Compound & Space group & System & Method & Magnetic moment [μB per atom] \\
\hline
VPt2S2Se4 & P3m1 & spins alternating (10-10) planes & HSE06+D3(BJ) & 0.00 \\
tetragonal GaNi$_7$ & I4/mmm & - & BLYP & 0.31 \\